Relaxed structures from a DFT study of an Al vacancy near the interface of Si3N4 on the polar faces of Al0.25Ga0.75N

They can include metastable forms and reference structures, such as a clean host or a free molecule. Learned potentials proposed many of the starting structures, and made any amorphous part.

A periodic cell (Al19Ga55H21N146Si50, charge +2, net moment 1 μB), relaxed in r2SCAN:
291
Lattice="11.4786 0 0 -0.4415 11.4701 0 -0.3003 -0.2072 23.7841" pbc="T T T"
H 7.407 10.272 0.008
N 10.018 1.129 0.311
N 0.046 6.68 0.531
N 1.776 0.296 0.662
N 9.181 4.42 0.675
N 7.008 2.009 0.808
N 3.824 2.735 0.823
N 6.1 5.048 0.763
N 2.162 8.902 0.817
N 10.574 9.695 0.807
N 4.315 11.081 0.766
N 0.773 3.635 0.852
N 8.3 7.372 0.91
N 5.26 8.052 0.908
N 3.132 5.81 0.966
N 7.501 10.404 1.005
Ga 8.833 2.469 1.172
Ga 10.123 7.837 1.314
Al 9.272 11.032 1.279
Ga 6.625 0.285 1.391
Ga 5.742 3.235 1.404
Ga 2.515 4.112 1.445
Ga 10.962 4.854 1.404
Ga 7.855 5.566 1.445
Ga 1.797 7.013 1.359
Ga 3.69 1 1.536
Al 4.785 6.28 1.46
Ga 7.002 8.635 1.547
Ga 3.939 9.324 1.501
Al 0.792 9.925 1.496
N 8.88 2.501 3.225
N 9.279 10.983 3.214
N 6.533 0.214 3.347
N 10.987 4.832 3.329
N 10.124 7.853 3.279
N 0.88 10.148 3.308
N 3.45 0.966 3.387
N 5.684 3.324 3.359
N 2.573 4.051 3.405
N 7.844 5.549 3.368
N 4.841 6.339 3.378
N 1.742 7.146 3.36
N 3.912 9.334 3.417
N 6.972 8.63 3.453
Ga 10.227 1.272 3.933
Ga 7.054 2.014 3.91
Ga 9.221 4.281 3.947
Al 3.05 5.843 3.917
Ga 10.534 9.662 3.936
Ga 1.602 0.554 3.982
Ga 3.921 2.797 4.008
Ga 0.814 3.496 3.977
Al 6.108 5.068 3.981
Ga -0.017 6.609 3.994
Ga 8.348 7.346 3.977
Al 5.241 8.085 4.021
Al 2.165 8.875 4.012
Ga 7.483 10.459 3.961
Ga 4.366 11.139 4.051
N 3.009 5.851 5.843
N 1.71 0.47 5.92
N 10.132 1.237 5.892
N 7.012 1.963 5.885
N 3.912 2.755 5.934
N 0.79 3.543 5.931
N 9.265 4.304 5.898
N 6.119 5.05 5.862
N -0.016 6.565 5.941
N 8.351 7.367 5.909
N 5.204 8.14 5.894
N 2.175 8.865 5.897
N 10.556 9.658 5.872
N 7.444 10.467 5.91
N 4.383 11.14 5.982
Al 6.571 0.223 6.528
Ga 8.783 2.504 6.507
Ga 5.696 3.263 6.532
Ga 2.586 4.062 6.53
Al 10.991 4.809 6.522
Ga 7.889 5.562 6.497
Ga 4.786 6.326 6.519
Al 1.733 7.1 6.496
Ga 10.127 7.878 6.533
Ga 6.994 8.652 6.502
Al 3.909 9.372 6.532
Ga 9.23 10.927 6.54
Ga 3.475 0.973 6.581
Ga 0.398 1.749 6.597
Ga 0.843 10.148 6.566
N 6.548 0.218 8.429
N 8.771 2.502 8.449
N 11.003 4.794 8.417
N 7.837 5.557 8.431
N 1.738 7.099 8.385
N 6.955 8.63 8.443
N 3.931 9.334 8.415
N 3.434 1.004 8.534
N 5.644 3.285 8.49
N 2.623 4.009 8.49
N 4.835 6.318 8.479
N 10.118 7.916 8.47
N 0.857 10.195 8.528
N 9.226 10.919 8.488
N 0.43 1.705 8.552
Ga 9.209 4.313 9.025
Al 6.119 5.036 9.047
Ga -0.031 6.607 9.027
Ga 8.325 7.364 9.011
Al 5.233 8.094 9.027
Ga 10.095 1.237 9.118
Ga 6.996 1.999 9.088
Al 3.913 2.758 9.102
Ga 0.849 3.524 9.137
Ga 3.031 5.818 9.092
Ga 2.164 8.86 9.117
Ga 7.441 10.411 9.079
Ga 4.324 11.136 9.068
Al 1.73 0.455 9.182
Ga 10.567 9.696 9.192
N 9.198 4.312 10.948
N 6.134 5.003 10.945
N -0.013 6.643 10.949
N 8.347 7.384 10.919
N 5.213 8.085 10.916
N 3.913 2.761 11.011
N 7.439 10.411 11.039
N 4.27 11.047 11.007
N 1.695 0.454 11.106
N 10.075 1.296 11.06
N 7.045 1.979 11.061
N 0.825 3.499 11.142
N 2.971 5.833 11.055
N 2.183 8.802 11.083
N 10.563 9.755 11.207
Ga 10.964 4.871 11.525
Ga 4.795 6.274 11.55
Ga 6.475 0.163 11.582
Al 8.792 2.58 11.578
Ga 5.686 3.231 11.617
Ga 7.87 5.624 11.574
Ga 10.099 7.904 11.598
Ga 6.987 8.599 11.556
Al 3.931 9.266 11.605
Ga 3.485 0.956 11.715
Al 0.356 1.707 11.661
Ga 2.614 4.042 11.745
Al 1.668 7.07 11.675
Ga 9.137 11.024 11.757
Ga 0.943 10.113 11.865
H 0.234 1.539 13.242
H 3.734 1.131 13.292
N 6.106 0.002 13.415
N 8.925 2.95 13.385
N 10.772 5.207 13.449
N 6.967 8.285 13.444
N 8.053 5.775 13.495
N 4.985 6.111 13.462
N 9.984 7.82 13.491
N 1.399 7.123 13.556
N 4.047 8.692 13.555
N 5.591 3.142 13.749
N 2.992 4.247 13.699
N 9.03 -0.006 13.798
N 1.557 9.815 13.812
H 6.574 3.377 13.938
H -0.043 4.537 13.865
Si 9.127 4.57 13.935
H 4.249 9.627 13.949
Si 8.385 7.421 14.003
Si 5.478 7.635 14.044
Si -0.229 6.84 14.116
Si 4.626 4.657 14.248
H 0.444 2.677 14.289
Si 2.376 8.339 14.32
Si 5.636 1.333 14.435
H 9.333 10.973 14.351
Si 6.969 11.171 14.479
Si 8.842 1.719 14.557
N 0.533 3.419 15.001
N 7.269 1.375 15.146
Si 0.885 10.604 15.101
Si 2.122 3.955 15.173
N 1.524 0.813 15.36
N 10.662 10.66 15.521
N 9.179 4.33 15.605
N 3.318 2.797 15.726
N 8.452 7.863 15.707
N 4.652 0.505 15.752
N 10.094 1.849 15.758
N 5.674 7.658 15.753
N 6.575 10.178 15.785
N -0.396 6.8 15.866
Si 10.593 3.473 16.031
N 4.732 4.848 15.968
N 2.797 8.05 16.009
Si -0.11 0.816 16.127
Si 3.018 1.185 16.115
H 9.017 5.127 16.207
N 1.945 5.295 16.262
Si 7.024 8.588 16.294
Si 9.791 7.594 16.746
Si 4.362 7.95 16.75
N 1.273 10.035 16.741
Si 5.262 10.88 16.771
H 6.423 2.072 16.929
Si 4.559 3.371 16.862
Si 0.475 5.775 17.016
Si 3.444 5.423 17.067
Si -0.379 10.208 17.144
Si 2.492 9.179 17.45
N 4.227 9.601 17.373
N 11.067 4.224 17.466
N 5.693 2.37 17.584
H 6.791 6.063 17.698
N 2.588 1.381 17.769
N 10.291 8.923 17.782
N -0.146 0.33 17.852
N 9.383 6.444 17.939
N 6.836 0.128 18.025
N 3.482 4.012 18.044
N 4.054 6.723 17.958
N 7.062 8.765 18.003
H 1.925 0.687 18.098
H 8.737 2.155 18.427
N 0.587 6.762 18.447
Si 7.912 6.009 18.65
Si 7.354 10.36 18.725
Si 2.655 2.745 18.801
N 9.615 2.217 18.936
Si 10.036 3.898 18.901
Si 5.916 1.277 19.02
N 8.334 4.441 19.189
Si 10.547 6.523 19.228
N 2.094 8.862 19.183
Si 10.329 0.699 19.259
N 8.961 10.674 19.323
Si 10.091 9.307 19.483
Si 6.48 8.127 19.569
Si 4.255 6.294 19.687
N 4.96 -0.045 19.816
N 1.282 3.042 19.83
Si 1.59 7.279 19.794
N 10.904 4.986 19.928
N 3.784 2.325 19.995
N 5.405 4.918 20.015
N 2.548 5.866 20.119
N 7.484 6.876 20.108
N 4.87 7.932 20.132
N 6.382 2.491 20.232
N 9.886 7.786 20.169
N 6.605 9.757 20.155
Si 7.102 4.059 20.295
N 2.112 0.339 20.354
N -0.052 9.905 20.444
Si 1.688 10.079 20.415
Si 1.091 4.667 20.476
Si 3.744 0.755 20.644
Si 4.884 3.387 20.608
Si 4.76 9.738 20.647
Si 1.073 1.61 20.879
H -0.416 10.735 20.935
N 10.945 0.954 20.962
Si 8.684 7.401 21.327
N 0.699 7.378 21.411
H 0.143 8.233 21.366
N 3.105 9.896 21.525
Si 7.236 10.128 21.739
N 8.284 0.327 21.832
N 7.337 4.342 22.031
H 7.464 0.895 22.066
N 0.757 4.819 22.177
N 9.538 6.056 22.221
N 8.2 8.793 22.166
N 4.028 0.947 22.337
N 4.506 3.664 22.271
N 5.507 10.146 22.253
Si 9.716 1.264 22.355
N 1.636 2.281 22.41
N 10.079 3.053 22.363
H 5.452 6.163 22.395
Si -0.165 6.246 22.5
Si 8.957 4.42 22.682
Si 5.767 4.777 22.792
Si 4.042 10.833 22.783
Si 3.431 2.442 22.881
Si 0.314 3.358 22.965
N 0.883 0.409 23.539
H 1.918 8.658 23.578
H 10.215 9.446 23.566
H 7.936 7.312 23.683
H 4.995 7.901 23.671

A periodic cell (Al19Ga55H21N146Si50, charge +2, net moment 1 μB), relaxed in r2SCAN:
291
Lattice="11.4786 0 0 -0.4415 11.4701 0 -0.3003 -0.2072 23.7841" pbc="T T T"
H 7.397 10.231 0
N 10.056 1.109 0.32
N 0.065 6.665 0.518
N 9.209 4.396 0.666
N 7.004 1.979 0.765
N 3.81 2.726 0.843
N 6.115 5.032 0.771
N 2.167 8.897 0.802
N 10.578 9.664 0.795
N 4.291 11.075 0.764
N 1.493 0.379 0.93
N 3.144 5.821 0.885
N 8.312 7.354 0.909
N 5.265 8.047 0.898
N 0.875 1.339 1.011
N 7.496 10.387 0.993
Ga 8.812 2.457 1.19
Ga 11.101 4.747 1.275
Ga 10.139 7.806 1.325
Al 9.272 10.982 1.291
Ga 6.621 0.265 1.393
Ga 5.768 3.214 1.407
Ga 7.888 5.549 1.449
Al 4.806 6.28 1.449
Ga 1.804 7.025 1.354
Ga 3.669 0.974 1.55
Ga 2.697 4.16 1.517
Ga 7.012 8.615 1.55
Ga 3.938 9.314 1.501
Al 0.805 9.954 1.467
N 8.829 2.485 3.211
N 11.033 4.797 3.217
N 9.261 10.923 3.209
N 6.555 0.189 3.342
N 1.771 7.107 3.344
N 10.138 7.826 3.278
N 0.901 10.081 3.3
N 3.513 0.934 3.401
N 0.445 1.715 3.378
N 5.688 3.306 3.353
N 2.613 4.061 3.409
N 7.861 5.527 3.364
N 4.849 6.318 3.364
N 3.926 9.308 3.415
N 6.977 8.597 3.451
Ga 10.171 1.236 3.9
Ga 7.05 1.996 3.92
Ga 9.258 4.254 3.901
Ga 10.552 9.638 3.932
Ga 1.694 0.449 3.994
Ga 3.94 2.761 4.022
Ga 0.831 3.469 3.958
Al 6.123 5.047 3.975
Al 3.073 5.839 3.953
Ga -0.004 6.563 3.952
Ga 8.363 7.323 3.976
Al 5.252 8.063 4.02
Al 2.173 8.839 4.005
Ga 7.496 10.424 3.962
Ga 4.4 11.11 4.055
N 1.738 0.427 5.934
N 10.12 1.209 5.882
N 7.014 1.943 5.888
N 3.92 2.735 5.94
N 0.81 3.539 5.925
N 9.289 4.283 5.864
N 6.13 5.029 5.855
N 3.026 5.832 5.857
N -0.004 6.537 5.909
N 8.361 7.345 5.906
N 5.214 8.115 5.893
N 2.187 8.834 5.893
N 10.567 9.637 5.871
N 7.448 10.441 5.91
N 4.399 11.114 5.987
Al 6.582 0.201 6.533
Ga 0.404 1.726 6.546
Ga 8.796 2.483 6.496
Ga 5.704 3.245 6.537
Ga 2.588 4.04 6.538
Al 11.008 4.786 6.513
Ga 7.908 5.536 6.482
Ga 4.803 6.306 6.527
Al 1.738 7.077 6.493
Ga 10.141 7.853 6.519
Ga 7.004 8.63 6.502
Al 3.917 9.348 6.532
Ga 9.237 10.909 6.537
Ga 3.487 0.946 6.589
Ga 0.854 10.12 6.571
N 6.556 0.202 8.434
N 8.776 2.49 8.443
N 11.007 4.779 8.412
N 7.845 5.538 8.421
N 1.741 7.079 8.383
N 6.96 8.612 8.444
N 3.936 9.315 8.417
N 3.445 0.988 8.541
N 0.436 1.687 8.526
N 5.65 3.269 8.494
N 2.631 3.992 8.497
N 4.842 6.301 8.483
N 10.125 7.895 8.461
N 0.863 10.173 8.533
N 9.23 10.9 8.489
Ga 9.215 4.297 9.021
Al 6.127 5.02 9.047
Ga -0.028 6.588 9.026
Ga 8.332 7.345 9.004
Al 5.239 8.078 9.03
Ga 10.105 1.223 9.103
Ga 7.004 1.983 9.087
Al 3.919 2.742 9.107
Ga 0.851 3.502 9.123
Ga 3.035 5.801 9.093
Ga 2.168 8.841 9.118
Ga 7.448 10.394 9.08
Ga 4.331 11.118 9.071
Al 1.731 0.441 9.171
Ga 10.571 9.676 9.186
N 9.201 4.302 10.946
N 6.138 4.992 10.947
N 8.349 7.372 10.915
N 5.215 8.072 10.919
N 3.917 2.75 11.016
N -0.012 6.632 10.95
N 7.439 10.399 11.043
N 4.273 11.034 11.01
N 1.695 0.443 11.1
N 10.078 1.286 11.053
N 7.048 1.968 11.064
N 0.826 3.486 11.135
N 2.974 5.822 11.059
N 2.185 8.789 11.085
N 10.564 9.742 11.204
Ga 10.967 4.859 11.523
Ga 6.476 0.153 11.586
Al 8.796 2.569 11.576
Ga 5.689 3.22 11.618
Ga 7.874 5.614 11.573
Ga 4.798 6.262 11.552
Ga 10.1 7.892 11.597
Ga 6.989 8.587 11.555
Al 3.931 9.254 11.605
Ga 3.484 0.944 11.713
Al 0.358 1.696 11.656
Ga 2.613 4.029 11.74
Al 1.669 7.059 11.678
Ga 9.139 11.015 11.748
Ga 0.942 10.104 11.859
H 0.237 1.536 13.239
H 3.727 1.123 13.292
N 6.099 0.001 13.42
N 8.926 2.945 13.385
N 10.77 5.202 13.449
N 6.962 8.279 13.446
N 8.051 5.77 13.496
N 4.982 6.106 13.467
N 9.979 7.815 13.492
N 1.396 7.119 13.56
N 4.043 8.687 13.558
N 2.985 4.246 13.704
N 9.023 -0.005 13.802
N 5.583 3.14 13.756
N 1.551 9.812 13.814
H 6.567 3.377 13.946
H -0.045 4.534 13.868
Si 9.126 4.566 13.934
H 4.246 9.624 13.948
Si 8.38 7.416 14.004
Si 5.473 7.631 14.048
Si -0.234 6.837 14.117
H 0.438 2.677 14.299
Si 4.62 4.653 14.256
Si 2.37 8.338 14.322
Si 5.629 1.334 14.44
H 9.325 10.972 14.353
Si 6.963 11.174 14.483
Si 8.836 1.718 14.56
N 0.526 3.418 15.011
Si 0.879 10.605 15.1
N 7.262 1.378 15.151
Si 2.114 3.956 15.181
N 1.517 0.814 15.365
N 10.656 10.662 15.524
N 9.174 4.33 15.606
N 3.308 2.798 15.73
N 8.444 7.864 15.71
N 4.644 0.509 15.761
N 10.086 1.851 15.767
N 5.668 7.66 15.758
N 6.569 10.182 15.791
N -0.405 6.802 15.869
Si 10.584 3.474 16.039
N 4.72 4.849 15.977
N 2.791 8.053 16.014
Si -0.116 0.818 16.128
Si 3.008 1.188 16.125
H 9.007 5.129 16.204
N 1.935 5.3 16.266
Si 7.017 8.592 16.298
Si 9.782 7.596 16.747
N 1.266 10.037 16.742
Si 4.356 7.952 16.754
Si 5.253 10.885 16.774
H 6.407 2.081 16.94
Si 4.539 3.374 16.872
Si 0.466 5.781 17.02
Si 3.432 5.427 17.075
Si -0.385 10.21 17.145
N 4.221 9.604 17.378
N 11.059 4.228 17.475
Si 2.487 9.186 17.452
N 5.676 2.377 17.595
H 6.784 6.063 17.7
N 2.572 1.385 17.781
N 10.277 8.929 17.784
N -0.151 0.331 17.856
N 9.375 6.449 17.946
N 6.821 0.137 18.033
N 4.045 6.727 17.966
N 7.056 8.774 18.009
H 1.908 0.692 18.108
N 3.46 4.016 18.055
N 0.579 6.772 18.45
H 8.733 2.158 18.47
Si 7.903 6.012 18.654
Si 7.343 10.371 18.728
Si 2.632 2.749 18.816
Si 10.034 3.907 18.912
Si 5.896 1.284 19.026
N 9.622 2.224 18.961
N 8.326 4.444 19.198
Si 10.538 6.535 19.233
N 2.084 8.88 19.186
Si 10.335 0.701 19.265
N 8.95 10.687 19.334
Si 10.077 9.315 19.482
Si 6.469 8.139 19.574
Si 4.246 6.303 19.694
N 4.937 -0.034 19.822
Si 1.582 7.298 19.794
N 1.27 3.049 19.861
N 10.899 5 19.938
N 3.768 2.335 20.007
N 5.391 4.922 20.03
N 2.537 5.882 20.127
N 7.47 6.882 20.11
N 4.86 7.943 20.138
N 6.366 2.495 20.242
N 9.871 7.797 20.173
N 6.592 9.772 20.16
Si 7.085 4.064 20.296
N 2.088 0.365 20.395
N -0.064 9.918 20.435
Si 1.674 10.1 20.422
Si 1.091 4.682 20.48
Si 4.867 3.392 20.627
Si 4.743 9.75 20.649
Si 3.725 0.769 20.658
H -0.431 10.735 20.942
N 10.94 0.951 20.991
Si 1.062 1.638 20.954
Si 8.666 7.412 21.326
N 0.687 7.408 21.407
H 0.138 8.267 21.358
N 3.091 9.906 21.526
Si 7.215 10.136 21.748
N 8.279 0.336 21.879
N 7.325 4.345 22.034
H 7.464 0.908 22.118
N 0.751 4.865 22.185
N 9.524 6.068 22.224
N 8.178 8.799 22.169
Si 9.732 1.26 22.339
N 4.482 3.665 22.29
N 5.488 10.166 22.255
N 3.997 0.961 22.353
N 10.071 3.055 22.351
H 5.44 6.159 22.414
N 1.579 2.328 22.498
Si -0.178 6.284 22.492
Si 8.94 4.43 22.683
Si 5.754 4.77 22.8
Si 4.016 10.844 22.786
Si 3.374 2.45 22.896
Si 0.273 3.435 22.976
H 1.934 8.651 23.564
H 10.211 9.418 23.555
H 7.95 7.293 23.682
H 5.001 7.901 23.662

A periodic cell (Al19Ga55H21N146Si50, charge +2, net moment 1 μB), relaxed in r2SCAN:
291
Lattice="11.4786 0 0 -0.4415 11.4701 0 -0.3003 -0.2072 23.7841" pbc="T T T"
H 7.323 10.321 0.002
N 10.014 1.155 0.333
N 0.041 6.686 0.52
N 9.172 4.422 0.67
N 6.978 2.008 0.809
N 3.788 2.69 0.836
N 0.77 3.682 0.847
N 6.09 5.036 0.758
N 2.165 8.911 0.792
N 10.632 9.766 0.788
N 4.304 11.074 0.762
N 8.322 7.389 0.9
N 5.268 8.049 0.884
N 3.129 5.827 0.958
N 7.484 10.423 0.995
Ga 8.779 2.49 1.134
Al 9.261 11.032 1.246
Ga 1.79 7.037 1.329
Ga 10.149 7.89 1.28
Ga 6.57 0.291 1.378
Ga 3.431 0.889 1.435
Ga 5.68 3.211 1.376
Ga 2.55 4.119 1.407
Ga 10.934 4.909 1.37
Ga 7.842 5.579 1.419
Al 4.792 6.283 1.429
Al 0.882 10.092 1.424
Ga 7.005 8.642 1.512
Ga 3.945 9.32 1.472
N 0.591 1.671 1.894
N 0.445 1.78 3.045
N 8.808 2.541 3.212
N 9.254 10.964 3.195
N 6.546 0.219 3.341
N 5.652 3.341 3.343
N 10.95 4.891 3.305
N 1.738 7.129 3.341
N 10.113 7.891 3.255
N 0.891 10.109 3.288
N 3.499 0.962 3.362
N 2.595 4.079 3.381
N 7.835 5.564 3.35
N 4.847 6.351 3.356
N 6.962 8.624 3.426
N 3.913 9.329 3.399
Ga 6.981 2.037 3.902
Ga 9.194 4.308 3.95
Al 3.078 5.867 3.897
Ga 10.535 9.671 3.93
Ga 9.867 1.201 3.997
Ga 3.913 2.791 3.994
Ga 0.861 3.808 4.034
Al 6.1 5.077 3.965
Ga -0.039 6.673 3.983
Ga 8.341 7.355 3.961
Al 5.241 8.085 4.007
Al 2.18 8.831 3.991
Ga 7.446 10.423 3.953
Ga 4.403 11.129 4.027
Ga 1.897 0.277 4.078
N 6.113 5.055 5.845
N 3.005 5.856 5.825
N 1.705 0.467 5.927
N 10.113 1.242 5.874
N 6.999 1.969 5.874
N 3.9 2.757 5.92
N 0.779 3.561 5.91
N 9.256 4.313 5.891
N -0.024 6.575 5.925
N 8.347 7.375 5.893
N 5.2 8.146 5.879
N 2.17 8.87 5.879
N 10.553 9.668 5.864
N 7.439 10.47 5.899
N 4.378 11.144 5.965
Al 6.565 0.227 6.532
Ga 8.754 2.53 6.527
Ga 5.685 3.276 6.536
Ga 2.599 4.073 6.547
Al 10.969 4.829 6.538
Ga 7.875 5.576 6.5
Ga 4.784 6.333 6.52
Al 1.73 7.102 6.495
Ga 10.115 7.883 6.54
Ga 6.986 8.652 6.508
Al 3.907 9.374 6.531
Ga 3.497 0.986 6.606
Ga 0.386 1.761 6.574
Ga 0.831 10.122 6.597
Ga 9.218 10.911 6.561
N 6.543 0.222 8.424
N 8.764 2.507 8.448
N 10.998 4.798 8.414
N 7.832 5.562 8.425
N 1.733 7.104 8.373
N 6.952 8.635 8.44
N 3.927 9.337 8.407
N 3.431 1.008 8.533
N 0.423 1.709 8.513
N 5.636 3.289 8.481
N 2.617 4.013 8.483
N 4.832 6.322 8.467
N 10.113 7.922 8.467
N 0.851 10.195 8.531
N 9.22 10.922 8.489
Ga 9.203 4.321 9.041
Ga -0.032 6.613 9.039
Ga 8.319 7.367 9.025
Al 5.228 8.096 9.038
Ga 10.09 1.241 9.126
Ga 6.983 2.003 9.105
Al 3.909 2.767 9.123
Al 6.113 5.039 9.058
Ga 3.028 5.826 9.104
Ga 2.166 8.859 9.134
Ga 7.431 10.415 9.098
Ga 4.322 11.134 9.086
Al 1.723 0.459 9.186
Ga 0.846 3.528 9.152
Ga 10.56 9.697 9.219
N 6.13 5.001 10.942
N -0.015 6.643 10.95
N 8.345 7.383 10.923
N 5.211 8.089 10.915
N 3.907 2.767 11.008
N 9.196 4.313 10.951
N 2.967 5.842 11.038
N 7.432 10.414 11.046
N 4.265 11.051 11.01
N 1.685 0.455 11.091
N 10.071 1.296 11.054
N 7.041 1.983 11.061
N 0.82 3.494 11.132
N 2.183 8.807 11.084
N 10.558 9.757 11.215
Ga 10.967 4.868 11.54
Ga 6.466 0.171 11.605
Al 8.787 2.58 11.588
Ga 7.861 5.622 11.592
Ga 4.787 6.272 11.567
Ga 10.099 7.9 11.616
Ga 6.984 8.597 11.573
Al 3.932 9.268 11.625
Ga 3.473 0.97 11.726
Al 0.353 1.705 11.668
Ga 5.673 3.231 11.651
Al 1.671 7.07 11.688
Ga 2.607 4.058 11.798
Ga 9.128 11.028 11.782
Ga 0.947 10.117 11.888
H 0.225 1.491 13.239
H 3.679 1.113 13.295
N 6.09 0.011 13.428
N 8.939 2.94 13.388
N 10.791 5.195 13.456
N 8.072 5.766 13.498
N 5.005 6.103 13.457
N 9.99 7.813 13.5
N 6.975 8.277 13.452
N 1.39 7.147 13.55
N 4.055 8.69 13.559
N 5.577 3.137 13.733
N 2.951 4.27 13.663
N 9.021 -0.011 13.802
N 1.572 9.829 13.813
H -0.02 4.527 13.881
Si 9.143 4.561 13.942
H 6.548 3.391 13.953
Si 8.392 7.411 14.011
Si 5.484 7.612 14.049
H 4.258 9.621 13.962
Si -0.216 6.835 14.123
Si 4.553 4.651 14.223
H 0.44 2.64 14.301
Si 2.379 8.338 14.322
H 9.321 10.967 14.36
Si 5.613 1.342 14.468
Si 6.955 11.175 14.491
Si 8.838 1.718 14.572
N 0.545 3.385 15.003
Si 2.168 3.889 15.125
Si 0.889 10.601 15.108
N 7.263 1.377 15.157
N 1.519 0.801 15.38
N 10.662 10.641 15.525
N 9.196 4.312 15.607
N 3.367 2.73 15.713
N 8.457 7.846 15.714
N 4.654 0.459 15.775
N 10.092 1.829 15.771
N 5.68 7.644 15.758
N 6.582 10.166 15.79
N -0.39 6.778 15.87
Si 10.612 3.449 16.031
N 4.705 4.828 15.954
N 2.8 8.038 16.008
Si -0.107 0.799 16.138
Si 3.016 1.171 16.149
H 9.031 5.101 16.218
N 1.944 5.244 16.248
Si 7.028 8.576 16.295
Si 9.796 7.57 16.748
N 1.274 10.013 16.745
Si 4.532 3.336 16.85
Si 4.363 7.918 16.753
Si 5.258 10.852 16.779
H 6.42 2.062 16.943
Si 0.493 5.739 17.006
Si 3.433 5.384 17.058
Si -0.379 10.184 17.144
Si 2.498 9.158 17.448
N 4.235 9.565 17.392
N 11.068 4.196 17.475
N 5.69 2.359 17.597
H 6.789 6.036 17.706
N 2.584 1.342 17.8
N 10.293 8.9 17.789
N -0.157 0.3 17.86
N 9.385 6.419 17.941
N 6.84 0.106 18.036
N 4.043 6.691 17.958
N 7.071 8.747 18.007
N 3.482 3.995 18.065
H 2.001 0.614 18.186
N 0.595 6.732 18.443
H 8.745 2.126 18.454
Si 7.915 5.981 18.652
Si 7.359 10.34 18.73
Si 2.651 2.725 18.8
Si 10.046 3.872 18.908
Si 5.913 1.26 19.014
N 9.62 2.191 18.971
N 8.337 4.415 19.199
Si 10.555 6.497 19.221
N 2.096 8.838 19.188
Si 10.338 0.669 19.265
N 8.963 10.649 19.349
Si 10.098 9.282 19.487
Si 6.481 8.103 19.564
Si 4.253 6.261 19.678
N 4.962 -0.074 19.822
N 1.28 3.01 19.845
Si 1.597 7.253 19.785
N 10.911 4.965 19.938
N 3.775 2.302 20.008
N 5.408 4.89 20.042
N 2.549 5.843 20.135
N 7.486 6.853 20.11
N 4.875 7.905 20.131
N 6.378 2.46 20.249
N 9.894 7.758 20.169
N 6.613 9.731 20.165
Si 7.091 4.032 20.29
N 2.117 0.304 20.375
Si 1.694 10.048 20.425
Si 1.104 4.638 20.474
N -0.048 9.874 20.458
Si 3.748 0.733 20.643
Si 4.876 3.356 20.623
Si 4.763 9.709 20.645
Si 1.091 1.578 20.913
N 10.954 0.923 20.988
H -0.41 10.7 20.952
Si 8.686 7.377 21.316
N 0.703 7.36 21.413
H 0.15 8.217 21.366
N 3.115 9.854 21.537
Si 7.244 10.09 21.745
N 8.309 0.294 21.888
N 7.333 4.317 22.035
H 7.484 0.869 22.087
N 0.759 4.799 22.188
N 9.538 6.034 22.219
N 8.21 8.759 22.182
N 4.04 0.923 22.337
Si 9.747 1.258 22.334
N 4.487 3.632 22.29
N 5.517 10.122 22.264
N 1.617 2.226 22.447
N 10.082 3.038 22.372
H 5.444 6.145 22.395
Si -0.167 6.229 22.472
Si 8.951 4.409 22.665
Si 5.751 4.753 22.776
Si 4.04 10.809 22.775
Si 3.386 2.396 22.882
Si 0.329 3.321 22.935
H 10.273 9.516 23.547
H 4.998 7.904 23.646
H 1.939 8.669 23.552
H 7.956 7.34 23.67
